* ordered Sn₀.₇₅Ge₀.₂₅O₂ in Pmmm, orthorhombic, point defect Bi_Sn (site 1 of 3), 1 out of 6: LDA (remark: doubtful: it includes the strain energy of another functional's geometry) substitution energy 3.11 eV
* ordered AlP₀.₇₅As₀.₂₅(112̄0) surface in R3m, rhombohedral, slab thickness = 3.9 Å: PBE mean distance to the nearest neighbour 2.320 Å, distance between the film's outermost nuclei 2.629 Å, shortest distance between two atoms 2.300 Å
* ordered PdSe₀.₂₅S₁.₇₅ in R3, rhombohedral: r2SCAN density 5.695 g/cm³, mean distance to the nearest neighbour 2.208 Å, lattice constant a 8.426 Å, lattice constant c 10.37 Å, mean distance from Se to its 4 nearest neighbours 2.466 Å, mean distance from S to its 4 nearest neighbours 2.410 Å
* TaTiAl8 in P2/m: revPBE density of states within about 0.4 eV of the Fermi level 0.531 states/eV per atom